DFT results

Task: estimate the DFT-LDA result for TiWNi2Si2 (P2_1/m) (remark: doubtful: it includes the strain energy of another functional's geometry).
Answer: formation energy -0.68 eV/atom

Task: estimate the MACE-MPA-0 (machine-learned potential) result for MnCo7 (P-6m2).
Answer: formation energy 0.01 eV/atom

Q: What does GGA-PBEsol give for Rb2CdPbTe4 (P4_2/mcm)?
A: The formation energy is -0.51 eV/atom.

Q: What does vdW-DF-cx give for ZrIrCuAl (P-43m) (remark: doubtful: it includes the strain energy of another functional's geometry)?
A: The formation energy is -0.57 eV/atom.

Q: What does rSCAN give for NbPd2Al (P4/mmm)?
A: The formation energy is -0.63 eV/atom.

Q: What does OFR2 give for GeSbF5 (P1) (remark: doubtful: it includes the strain energy of another functional's geometry)?
A: The formation energy is -2.12 eV/atom.

Task: estimate the r²SCAN result for KLaHf2O6 (Amm2) (starting from the Amm2 structure).
Answer: formation energy -3.65 eV/atom

Task: estimate the r²SCAN result for Ti2WCr3 (P4/mmm).
Answer: formation energy 0.11 eV/atom

Task: estimate the optPBE-vdW result for Pb2HgSe2Te (Cm).
Answer: formation energy -0.33 eV/atom

Q: What does r²SCAN+D4 give for Hg2Zn3Se4Te (R3m) (remark: doubtful: it includes the strain energy of another functional's geometry)?
A: The formation energy is -0.50 eV/atom.

Q: What does SevenNet-0+D3(BJ) (machine-learned potential) give for BaSrCuAsO (Cm)?
A: The formation energy is -1.43 eV/atom.

Q: What does r²SCAN give for SrCd3Al2 (P6/mmm)?
A: The formation energy is -0.13 eV/atom.

Q: What does GGA-PBEsol give for ordered ScSi0.25Ge0.75 (Cm)?
A: The formation energy is -0.91 eV/atom.

Task: estimate the PET-OMAD-S (machine-learned potential) result for Al2P4N3As3 (Amm2) (remark: doubtful: it includes the strain energy of another functional's geometry).
Answer: formation energy 0.08 eV/atom

Q: What does r²SCAN give for Ni6InO8 (Fm-3m)?
A: The formation energy is -1.19 eV/atom.

Task: estimate the DFT-LDA result for VSTe (P2/m) (remark: doubtful).
Answer: formation energy -0.74 eV/atom